{"formula": "HgPbLi₂Te₄", "sg": "I4̄2m", "xc": "r²SCAN+rVV10", "net magnetic moment μ [Bohr magnetons per atom]": 0.0}